Computed values

At the LAK level, C4Cs2KPt2Rb in Cm (remark: doubtful: it includes the strain energy of another functional's geometry) shows an excess enthalpy over a mechanical mixture of P3m1 CsRbPtC2 and P3m1 CsKPtC2 of -0.084 meV per atom.